Calculated properties

## Ta$_4$As$_5$P$_3$ (space group #1)
HSE results
mixing enthalpy with respect to C2/m TaP$_2$ and C2/m TaAs$_2$: 13.68 meV per atom